Simulation summary

| Crystal | Space group | System | Method | Result |
|---|---|---|---|---|
| As2Ir2LaY | Imm2 | 1 + 1 superlattice | PET-MAD-S 1.6 (machine-learned potential) | heat of formation -1.11 eV per atom |
| At2Sn | - | sheet, two layers, turned 180°, At over Sn | sX-LDA | electron affinity 4.19 eV |
| S4SrY2 | P2/m | - | hybrid DFT (HSE06) | cell volume per atom 27.0 Å³ per atom |
| CaCo4Ga4Sr | F222 | 1 + 1 superlattice | DFT (r2SCAN) | heat of formation -0.15 eV per atom |
| SSeSi | C2/m | - | rev-vdW-DF2 | cell volume per atom 26.1 Å³ per atom |
| AlMoNbW | P4/mmm | 1 + 1 superlattice | r2SCAN+SOC | cell volume per atom 16.0 Å³ per atom |
| CoNiPt4 | P4/nmm | 2 + 2 superlattice | DFT (r2SCAN) | heat of formation -0.15 eV per atom |
| Bi2Sc3Te | P-3m1 | - | vdW-DF3-opt1 | DOS within ~0.4 eV of EF 0.495 states/eV per atom |
| Cr2Te4Ti | C2/m | - | DFT-PBEsol | net magnetization 0.94 Bohr magnetons per atom |
| alpha-PbO2-type stannic oxide | Pbcn | - | HSE06+BSE | median optical excitation energy 8.337 eV |
| AuCuF2S2 | P2/c | 2 + 2 superlattice | r2SCAN+D3(BJ)-ATM | cell volume per atom 16.4 Å³ per atom |
| MnOF2 | P4/mmm | - | DFT (r2SCAN) | net magnetization 0.75 Bohr magnetons per atom |